{"formula": "TcCs₂ICl₅", "sg": "I4mm", "xc": "r2SCAN+rVV10", "minimum Tc–Cl interatomic distance [Å]": 2.37, "minimum Tc–I interatomic distance [Å]": 2.72, "minimum Cs–Cl interatomic distance [Å]": 3.65}